Relaxed structures from a DFT study of interstitial Ni at the Ga core of the perfect 60° dislocation in GaP (F-43m)

They can include metastable forms and reference structures, such as a clean host or a free molecule. Learned potentials proposed many of the starting structures, and made any amorphous part.

The defect in the dipole's cell (Ga288NiP288, charge +1, net moment 1 μB), relaxed in r2SCAN:
577
Lattice="18.2202 -18.9769 -0.8794 21.7806 18.9769 0.4988 0 0 15.4207" pbc="T T T"
P 23.839 -0.408 -0.216
P 22.111 -3.559 0.011
Ga 17.611 -2.761 -0.009
Ga 24.33 -2.751 0.015
Ga 22.271 -5.928 0.137
P 15.461 -3.601 0.071
P 19.853 -16.206 0.193
Ga 15.504 -15.417 0.245
Ga 22.14 -15.407 0.192
P 22.298 -13.035 0.22
Ga 24.57 -12.274 0.239
Ga 17.865 -12.247 0.246
P 17.903 -9.885 0.247
P 24.62 -9.877 0.217
Ga 20.119 -9.086 0.206
P 20.056 -6.718 0.151
P 26.876 -6.647 0.201
Ga 15.632 -5.95 0.204
P 29.163 -3.292 0.178
P 15.65 -13.058 0.303
Ga 26.874 -9.069 0.257
Ga 29.126 -5.75 0.262
P 10.667 -0.66 0.261
Ga 13.525 -9.122 0.358
P 13.468 -6.793 0.357
Ga 11.188 -2.929 0.378
P 11.328 -9.897 0.482
Ga 31.62 -2.633 0.471
Ga 9.106 -6.131 0.588
P 38.895 -0.417 0.636
P 6.884 -6.783 0.693
P 9.098 -3.842 0.71
P 32.246 -0.312 0.703
Ga 34.56 0.426 0.665
Ga 4.984 -2.746 0.843
P 35.061 2.759 0.804
Ga 33.12 6.767 0.923
P 5.521 -0.427 1.036
Ga 7.862 0.308 1.042
Ga 1.173 0.426 1.011
Ga 30.905 3.81 0.963
P 30.895 6.106 1.022
P 8.487 2.635 1.111
P 28.747 3.005 1.119
Ga 28.668 9.88 1.123
Ga 10.908 3.325 1.236
P 10.88 5.78 1.215
Ga 26.498 6.807 1.198
P 13.135 9.086 1.237
P 26.462 9.132 1.216
P 24.335 5.955 1.31
Ga 13.126 6.662 1.286
P 19.876 9.082 1.333
Ga 15.392 9.877 1.306
Ga 22.091 9.887 1.308
P 22.149 12.249 1.337
P 15.457 12.269 1.314
Ga 24.364 13.068 1.297
P 15.62 2.733 1.417
Ga 17.836 3.548 1.445
Ga 24.459 3.606 1.37
P 17.694 5.918 1.363
Ga 19.912 6.716 1.359
Ga 17.728 13.036 1.354
P 17.925 15.405 1.415
P 24.538 15.424 1.377
Ga 20.209 16.217 1.421
P 13.859 -0.504 1.508
P 22.311 2.756 1.458
Ga 16.011 0.377 1.601
P 20.519 -0.417 1.686
P 27.156 -0.336 1.704
Ga 22.688 0.41 1.671
P 18.75 -3.568 1.94
Ga 20.939 -2.764 1.909
P 25.57 -3.509 1.985
Ga 14.345 -2.803 1.98
Ga 27.827 -2.654 2.032
Ga 29.068 0.871 1.965
Ga 18.786 -15.403 2.127
Ga 21.191 -12.242 2.148
P 21.241 -9.87 2.136
Ga 23.481 -9.086 2.135
P 16.739 -6.738 2.133
P 23.443 -6.703 2.075
Ga 18.929 -5.929 2.07
Ga 25.681 -5.893 2.103
P 16.54 -16.23 2.161
P 18.951 -13.038 2.167
Ga 14.598 -12.241 2.244
P 27.997 -9.914 2.2
Ga 16.807 -9.091 2.179
P 30.266 -6.614 2.214
P 14.613 -9.901 2.271
Ga 12.372 -6.036 2.3
P 12.255 -3.717 2.285
Ga 10.227 -9.161 2.431
Ga 32.558 -5.884 2.353
P 32.718 -3.496 2.402
P 10.201 -6.855 2.489
Ga 35.066 -2.751 2.465
Ga 5.845 -5.968 2.644
P 35.574 -0.415 2.581
Ga 37.861 0.405 2.571
P 5.934 -3.63 2.747
Ga 8.144 -2.969 2.675
Ga 31.361 0.692 2.674
Ga 34.1 3.643 2.751
P 34.175 5.971 2.83
P 2.208 -0.396 2.932
P 31.898 2.964 2.861
P 8.766 -0.703 3
Ga 4.496 0.418 2.959
P 5.009 2.755 2.997
Ga 7.36 3.48 3.032
Ga 29.804 6.836 2.972
P 29.773 9.144 3.029
Ga 27.649 3.763 3.067
P 7.464 5.877 3.053
P 27.608 6.073 3.109
Ga 9.749 6.631 3.123
Ga 12.008 9.928 3.142
P 12.171 2.621 3.205
P 14.303 5.892 3.236
Ga 23.228 6.741 3.241
P 16.521 9.081 3.242
P 23.186 9.095 3.228
Ga 25.38 9.912 3.16
P 25.415 12.253 3.209
Ga 12.631 0.262 3.332
P 25.569 2.807 3.301
Ga 14.409 3.503 3.305
P 21.037 5.925 3.291
Ga 16.543 6.7 3.278
Ga 18.761 9.87 3.26
P 18.828 12.241 3.278
Ga 21.069 13.045 3.274
P 21.266 15.408 3.338
Ga 23.511 16.242 3.318
P 18.999 2.752 3.396
Ga 21.186 3.565 3.371
P 17.188 -0.422 3.574
P 23.846 -0.411 3.636
Ga 19.365 0.4 3.575
Ga 25.978 0.482 3.586
Ga 17.616 -2.761 3.846
P 15.463 -3.601 3.927
P 22.117 -3.56 3.865
Ga 24.335 -2.754 3.87
P 19.853 -16.206 4.047
Ga 22.14 -15.407 4.047
P 20.063 -6.718 4.004
P 26.88 -6.648 4.049
Ga 22.282 -5.93 3.987
P 29.17 -3.292 4.024
Ga 15.504 -15.416 4.101
P 22.298 -13.035 4.075
Ga 24.57 -12.274 4.093
Ga 17.865 -12.247 4.101
P 17.904 -9.884 4.102
P 24.621 -9.876 4.072
Ga 20.12 -9.085 4.061
Ga 26.876 -9.072 4.109
Ga 15.632 -5.95 4.06
Ga 29.135 -5.756 4.113
P 10.668 -0.671 4.102
P 15.651 -13.057 4.158
Ga 13.525 -9.123 4.213
P 13.468 -6.794 4.212
Ga 11.187 -2.939 4.233
P 11.328 -9.897 4.337
Ga 31.627 -2.633 4.323
Ga 9.106 -6.135 4.443
P 6.883 -6.785 4.549
P 38.895 -0.417 4.49
Ga 34.562 0.426 4.52
P 9.094 -3.845 4.566
P 32.25 -0.311 4.559
Ga 4.982 -2.747 4.697
P 35.062 2.76 4.66
Ga 30.905 3.812 4.819
Ga 33.12 6.767 4.778
P 5.519 -0.426 4.888
Ga 7.859 0.309 4.902
Ga 1.173 0.426 4.865
P 30.895 6.107 4.877
P 8.487 2.635 4.966
P 28.747 3.006 4.974
Ga 28.668 9.878 4.979
Ga 10.908 3.327 5.092
P 10.88 5.779 5.071
Ga 13.126 6.663 5.141
Ga 26.498 6.807 5.053
P 13.134 9.088 5.09
P 26.462 9.132 5.072
Ga 24.462 3.603 5.223
P 17.695 5.917 5.217
P 24.336 5.952 5.164
Ga 19.912 6.715 5.214
P 19.876 9.081 5.187
Ga 15.39 9.879 5.16
Ga 22.092 9.887 5.163
P 22.15 12.249 5.191
P 15.453 12.271 5.164
Ga 17.726 13.037 5.207
Ga 24.365 13.067 5.152
P 24.537 15.424 5.231
P 15.621 2.732 5.272
P 22.312 2.755 5.312
Ga 17.837 3.547 5.299
P 17.924 15.406 5.265
Ga 20.208 16.216 5.274
P 13.861 -0.502 5.365
P 20.523 -0.418 5.54
Ga 16.016 0.378 5.456
Ga 22.693 0.408 5.524
P 27.159 -0.336 5.558
P 18.754 -3.568 5.795
P 25.582 -3.512 5.839
Ga 14.346 -2.802 5.836
Ga 20.945 -2.764 5.764
Ga 29.071 0.872 5.819
P 23.446 -6.703 5.93
Ga 18.932 -5.929 5.922
Ga 27.837 -2.649 5.875
P 16.541 -16.229 6.016
Ga 18.786 -15.403 5.982
P 18.952 -13.038 6.022
Ga 21.192 -12.242 6.003
P 21.242 -9.87 5.991
Ga 16.807 -9.091 6.034
Ga 23.482 -9.086 5.99
P 16.741 -6.737 5.987
Ga 25.685 -5.898 5.951
Ga 14.598 -12.24 6.099
P 14.613 -9.9 6.127
P 27.999 -9.915 6.053
P 30.266 -6.61 6.075
P 12.256 -3.72 6.14
Ga 12.372 -6.04 6.155
Ga 32.559 -5.885 6.206
Ga 10.227 -9.163 6.286
P 10.2 -6.857 6.345
P 32.725 -3.497 6.253
Ga 35.07 -2.751 6.318
P 35.576 -0.415 6.436
Ga 37.863 0.405 6.426
Ga 5.843 -5.97 6.5
Ga 8.136 -2.978 6.531
Ga 31.363 0.692 6.528
P 5.926 -3.632 6.602
Ga 34.101 3.644 6.606
P 31.898 2.965 6.717
P 34.175 5.972 6.686
P 2.208 -0.396 6.786
Ga 4.496 0.419 6.814
Ga 29.803 6.835 6.828
P 8.74 -0.707 6.856
P 5.01 2.756 6.852
Ga 7.359 3.481 6.887
Ga 27.649 3.763 6.923
P 7.464 5.877 6.908
P 29.773 9.143 6.885
P 27.607 6.073 6.964
Ga 9.749 6.631 6.977
Ga 12.01 9.93 6.997
Ga 25.379 9.911 7.015
P 12.171 2.626 7.062
P 14.305 5.89 7.089
P 21.037 5.925 7.146
Ga 16.544 6.699 7.132
Ga 23.229 6.74 7.096
P 16.523 9.08 7.093
P 23.185 9.094 7.083
Ga 18.763 9.87 7.114
P 18.831 12.24 7.129
P 25.413 12.253 7.064
Ga 21.07 13.045 7.127
Ga 12.643 0.273 7.192
P 25.569 2.807 7.156
Ga 14.412 3.504 7.16
Ga 21.187 3.564 7.225
P 21.265 15.408 7.192
Ga 23.511 16.241 7.172
P 18.999 2.752 7.251
P 17.19 -0.421 7.428
Ga 19.366 0.399 7.428
Ga 25.976 0.483 7.438
P 23.847 -0.413 7.492
P 22.123 -3.56 7.724
Ga 17.615 -2.762 7.698
Ga 24.347 -2.759 7.721
Ga 22.279 -5.93 7.841
P 15.463 -3.602 7.78
P 19.854 -16.206 7.902
Ga 22.14 -15.408 7.902
P 22.298 -13.035 7.93
Ga 24.57 -12.273 7.949
P 24.621 -9.876 7.928
Ga 20.12 -9.086 7.916
P 20.061 -6.719 7.857
P 26.883 -6.65 7.898
Ga 15.633 -5.951 7.914
P 29.188 -3.279 7.858
P 10.663 -0.686 7.912
Ga 15.505 -15.416 7.956
P 15.651 -13.057 8.014
Ga 17.865 -12.247 7.956
P 17.904 -9.885 7.957
Ga 26.877 -9.072 7.958
Ga 29.133 -5.746 7.978
Ga 13.525 -9.122 8.069
P 13.468 -6.793 8.069
Ga 11.182 -2.952 8.089
P 11.328 -9.898 8.193
Ga 31.633 -2.629 8.168
Ga 9.105 -6.139 8.299
P 38.897 -0.417 8.345
P 6.881 -6.786 8.404
P 9.088 -3.85 8.42
P 32.252 -0.31 8.413
Ga 34.564 0.427 8.375
P 35.063 2.76 8.515
Ga 4.979 -2.747 8.555
Ga 33.12 6.767 8.634
P 5.513 -0.425 8.745
Ga 1.175 0.425 8.72
Ga 30.905 3.809 8.676
P 30.894 6.105 8.733
Ga 7.851 0.309 8.76
P 8.485 2.635 8.82
P 28.746 3.005 8.83
Ga 28.667 9.877 8.834
P 10.88 5.78 8.926
Ga 26.497 6.806 8.909
P 13.14 9.08 8.938
P 26.461 9.131 8.927
Ga 10.908 3.329 8.951
P 24.335 5.951 9.02
Ga 13.128 6.659 8.994
P 19.875 9.082 9.042
Ga 15.395 9.875 9.012
Ga 22.091 9.887 9.018
P 22.148 12.249 9.047
P 15.466 12.267 9.011
Ga 24.363 13.067 9.008
P 15.622 2.733 9.127
Ga 24.461 3.602 9.078
P 17.695 5.918 9.073
Ga 19.912 6.715 9.069
Ga 17.733 13.036 9.059
P 17.927 15.405 9.119
P 24.534 15.424 9.087
Ga 20.21 16.217 9.129
P 13.86 -0.502 9.218
P 22.311 2.755 9.167
Ga 17.838 3.548 9.155
Ga 16.015 0.378 9.309
P 20.521 -0.418 9.394
P 27.146 -0.328 9.416
Ga 22.69 0.409 9.377
P 18.75 -3.569 9.647
Ga 20.939 -2.765 9.617
P 25.571 -3.527 9.736
Ga 14.344 -2.805 9.688
Ga 27.878 -2.6 9.699
Ga 29.069 0.87 9.677
Ga 18.786 -15.403 9.838
P 21.24 -9.872 9.846
Ga 23.479 -9.087 9.845
P 16.741 -6.738 9.842
P 23.43 -6.705 9.786
Ga 18.931 -5.93 9.777
Ga 25.668 -5.915 9.787
P 16.542 -16.23 9.871
P 18.951 -13.039 9.877
Ga 21.191 -12.243 9.858
P 28.007 -9.91 9.901
Ga 16.808 -9.092 9.889
P 30.298 -6.631 9.911
Ga 14.597 -12.241 9.955
P 14.613 -9.9 9.982
Ga 12.371 -6.035 10.012
P 12.253 -3.714 9.998
Ga 10.227 -9.162 10.142
Ga 32.579 -5.893 10.055
P 32.729 -3.505 10.098
P 10.2 -6.856 10.201
Ga 35.075 -2.751 10.172
P 35.578 -0.415 10.291
Ga 37.865 0.405 10.281
Ga 5.842 -5.969 10.355
Ga 8.137 -2.976 10.387
Ga 31.362 0.686 10.384
P 5.928 -3.63 10.458
Ga 34.1 3.643 10.462
P 34.174 5.971 10.541
P 2.208 -0.396 10.643
P 31.898 2.96 10.572
P 8.748 -0.706 10.703
Ga 4.496 0.418 10.673
P 5.01 2.756 10.708
Ga 7.36 3.48 10.743
Ga 29.803 6.835 10.683
P 29.772 9.143 10.74
Ga 27.648 3.762 10.779
P 7.465 5.878 10.764
P 27.607 6.072 10.82
Ga 9.749 6.631 10.834
Ga 12.025 9.917 10.846
P 12.171 2.623 10.916
P 14.304 5.892 10.946
P 23.185 9.094 10.938
Ga 25.378 9.912 10.871
P 25.413 12.253 10.92
Ga 12.63 0.262 11.04
P 25.567 2.806 11.012
Ga 14.411 3.504 11.016
P 21.037 5.925 11.001
Ga 16.544 6.7 10.988
Ga 23.228 6.74 10.951
P 16.522 9.082 10.951
Ga 18.762 9.871 10.97
P 18.829 12.241 10.987
Ga 21.068 13.045 10.984
P 21.264 15.408 11.049
Ga 23.51 16.242 11.03
P 18.999 2.753 11.106
Ga 21.186 3.564 11.08
Ni 27.382 -4.424 11.215
P 17.189 -0.422 11.282
P 23.835 -0.407 11.348
Ga 19.364 0.4 11.284
Ga 25.968 0.482 11.305
P 15.463 -3.602 11.634
P 22.098 -3.561 11.579
Ga 17.614 -2.762 11.553
Ga 24.309 -2.75 11.586
P 20.058 -6.719 11.714
Ga 22.274 -5.928 11.7
P 29.184 -3.187 11.746
P 19.854 -16.206 11.758
Ga 15.505 -15.416 11.811
Ga 22.141 -15.407 11.758
P 22.299 -13.034 11.786
Ga 24.571 -12.272 11.805
Ga 17.865 -12.247 11.811
P 17.903 -9.885 11.812
P 24.623 -9.871 11.782
Ga 20.119 -9.087 11.771
Ga 26.885 -9.078 11.806
P 26.849 -6.627 11.772
Ga 15.632 -5.951 11.768
Ga 29.219 -5.789 11.826
P 10.66 -0.666 11.799
P 15.651 -13.057 11.869
Ga 13.525 -9.122 11.924
P 13.467 -6.793 11.924
Ga 11.181 -2.934 11.947
P 11.328 -9.897 12.048
Ga 31.677 -2.648 12.031
Ga 9.105 -6.134 12.154
P 38.895 -0.417 12.201
Ga 34.566 0.428 12.23
P 6.883 -6.784 12.259
P 9.092 -3.845 12.275
P 32.256 -0.314 12.267
Ga 4.982 -2.746 12.411
P 35.064 2.761 12.37
Ga 30.904 3.81 12.529
Ga 33.119 6.767 12.489
P 5.519 -0.426 12.603
Ga 7.861 0.305 12.607
Ga 1.174 0.426 12.577
P 30.894 6.106 12.588
P 8.487 2.634 12.676
P 28.746 3.003 12.684
Ga 28.667 9.878 12.689
Ga 10.909 3.327 12.805
P 10.88 5.781 12.782
Ga 26.497 6.807 12.764
P 13.137 9.085 12.802
P 26.461 9.131 12.782
Ga 24.459 3.603 12.934
P 17.694 5.918 12.928
P 24.335 5.953 12.875
Ga 13.127 6.661 12.852
Ga 19.912 6.716 12.925
P 19.876 9.082 12.898
Ga 15.393 9.877 12.871
Ga 22.091 9.888 12.873
P 22.149 12.249 12.902
P 15.459 12.27 12.877
Ga 17.729 13.037 12.919
Ga 24.363 13.068 12.863
P 24.536 15.424 12.943
P 15.621 2.733 12.982
P 22.309 2.757 13.024
Ga 17.837 3.548 13.01
P 17.923 15.406 12.978
Ga 20.208 16.217 12.986
P 13.86 -0.504 13.069
Ga 16.011 0.377 13.163
Ga 22.686 0.412 13.237
P 20.517 -0.417 13.252
P 27.138 -0.325 13.278
P 18.745 -3.568 13.506
P 25.568 -3.509 13.547
Ga 14.344 -2.805 13.542
Ga 20.931 -2.764 13.477
Ga 29.066 0.864 13.522
P 23.427 -6.704 13.647
Ga 18.929 -5.929 13.634
Ga 27.828 -2.633 13.599
P 16.541 -16.23 13.726
Ga 18.786 -15.403 13.693
P 18.951 -13.039 13.732
Ga 21.191 -12.242 13.714
P 21.24 -9.871 13.701
Ga 16.807 -9.092 13.745
Ga 23.48 -9.086 13.702
P 16.739 -6.739 13.698
Ga 25.662 -5.898 13.683
Ga 14.597 -12.241 13.809
P 14.612 -9.901 13.837
P 27.997 -9.906 13.765
P 30.276 -6.617 13.797
Ga 12.371 -6.033 13.867
Ga 32.568 -5.886 13.922
P 12.254 -3.713 13.851
Ga 10.227 -9.16 13.997
P 32.728 -3.501 13.98
Ga 35.074 -2.75 14.035
P 10.201 -6.854 14.055
P 35.576 -0.414 14.148
Ga 37.863 0.405 14.138
Ga 5.844 -5.968 14.21
Ga 8.144 -2.967 14.241
Ga 31.359 0.686 14.234
P 5.934 -3.629 14.313
Ga 34.099 3.642 14.316
P 31.897 2.96 14.425
P 34.174 5.97 14.396
P 2.208 -0.395 14.499
Ga 4.497 0.417 14.527
Ga 29.803 6.836 14.538
P 8.769 -0.702 14.561
P 5.01 2.755 14.564
Ga 7.36 3.479 14.597
Ga 27.649 3.761 14.633
P 7.465 5.877 14.619
P 29.773 9.144 14.595
P 27.608 6.072 14.674
Ga 9.748 6.634 14.688
Ga 12.012 9.923 14.71
Ga 25.379 9.913 14.725
P 12.171 2.618 14.769
P 14.304 5.891 14.802
Ga 16.543 6.7 14.843
Ga 23.228 6.741 14.807
P 16.522 9.081 14.808
P 23.186 9.095 14.793
Ga 18.762 9.87 14.826
P 18.829 12.241 14.844
P 25.415 12.254 14.775
Ga 21.069 13.045 14.839
Ga 12.623 0.252 14.89
P 25.566 2.813 14.87
Ga 14.408 3.502 14.87
Ga 21.185 3.566 14.937
P 21.037 5.926 14.857
P 21.265 15.408 14.904
Ga 23.511 16.242 14.885
P 18.998 2.753 14.962
P 17.186 -0.421 15.139
Ga 19.362 0.4 15.141
Ga 25.968 0.49 15.159
